Calculated properties

When Ti₃Sn (space group #221) (+1.6% biaxial strain in (001), no Poisson relaxation) is calculated with PET-OMat-S (machine-learned potential), the minimum optical phonon frequency ω_min at the Γ point (imaginary modes negative) is 139.3 cm-1.
We ran hybrid DFT (HSE06) on AgGaSeTe (space group #9) (1.5 GPa) (remark: without LO-TO splitting) and found that its highest optical phonon frequency at Γ is 243 cm-1.
We ran vdW-DF2 on Ag₃Al₂GaO₆ (space group #12) and found that its formation energy from the elements is -1.9 eV atom⁻¹.
When In₄PAs₃ (space group #115) is calculated with GFN1-xTB (tight binding), the V/N is 28 Å^3/atom.
When Mg₄Co₃PtSb₄ (space group #215) is calculated with PBEsol+DMFT, the calculated band gap is 0.0 eV.
When Hf₂SnS₃Se₃ (space group #156) (biaxially strained by +1.5% in the (0001) plane) is calculated with DFT-LDA, the V/N is 23 Å^3/atom.
In the lab, ZnSiO3 (amorphous) at ambient pressure shows a refractive index of 1.65 (at 589 nm). When ilmenite-type zinc metasilicate (space group #148) (10 GPa) is calculated with LDA+U, the average electronic part of the relative permittivity is 3.633, the long-wavelength index of refraction (isotropic average) is 1.906 and the optical anisotropy Δn (n_e − n_o) is 0.021.
When Ti₂Se (space group #194) (lattice parameters set to Zr₂Se values) is calculated with hybrid DFT (HSE06), the calculated band gap is 0.0 eV.
When GaSnSe₃ (space group #162) is calculated with r2SCAN+D3(BJ), the V/N is 26 Å^3/atom.
We ran HSE12s+SOC on PbSi₃CGe₃ (space group #160) and found that its V/N is 20 Å^3/atom.
When LaRhGa5 (space group P4/mmm) is calculated with WC, the calculated band gap is 0.0 eV.
We ran DFT (PBEsol) on CaPdAuZn (space group #160) (remark: without LO-TO splitting) and found that its highest optical phonon frequency at Γ is 208 cm-1.
We ran MACE-MPA-0 (machine-learned potential) on Ti₄O₂PSe (space group #187) and found that its minimum optical phonon frequency ω_min at the Γ point (imaginary modes negative) is 99.23 cm-1.
We ran DFT (r2SCAN) on InTaF₆ (space group #225) (remark: without LO-TO splitting) and found that its highest optical phonon frequency at Γ is 686 cm-1.
As measured, unstrained SiC (cubic, F-43m) has a smallest direct gap of 6.0 eV (300 K). We ran DFT (r2SCAN) on 4H-SiC (space group P63mc) (-1.5% biaxial strain in the (11-20) plane) and found that its calculated minimum vertical band gap is 3.796 eV.
When Zn₄S₂SeTe (space group #6) is calculated with DFT (r2SCAN), the V/N is 22 Å^3/atom.